First-principles data

When TaRuNi4 (F-43m) is calculated with DFT (PBEsol), the bulk modulus is 268 GPa.

We ran PET-OMat-S+D3(BJ) (machine-learned potential) on CdN3 (P21/c) and found that its bulk modulus is 42 GPa.

We ran PET-MAD-S 1.6 (machine-learned potential) on Y2Pb (P4/nmm) (on the lattice of Y2Sb) and found that its bulk modulus is 66 GPa.

When triiron boride (Fe3B) (#121) is calculated with PET-OMat-S (machine-learned potential), the bulk modulus is 163 GPa.

When YRu2AsP (#107) is calculated with PET-OMat-S (machine-learned potential), the bulk modulus is 140 GPa.

When Sr4CuAuSb2 (#123) is calculated with vdW-DF3-opt2, the bulk modulus is 40 GPa.

We ran PET-OMat-S (machine-learned potential) on NiAg5 (#65) and found that its bulk modulus is 100 GPa.

Experimentally, NbC (Fm-3m) has a bulk modulus of 300 GPa (ultrasonic). We ran MEAM (force field) on rock salt niobium carbide (#225) and found that its bulk modulus is 341 GPa.

We ran PET-OMAD-S (machine-learned potential) on PbSn2HgS4 (#10) and found that its bulk modulus is 61 GPa.

When Pd2Ni (#164) is calculated with DFT (PBEsol), the bulk modulus is 204 GPa.

We ran MACE-MPA-0 (machine-learned potential) on Co3IrNi4 (#123) and found that its bulk modulus is 237 GPa.

When Cs2AuBi (#63) is calculated with r2SCAN meta-GGA, the bulk modulus is 13 GPa.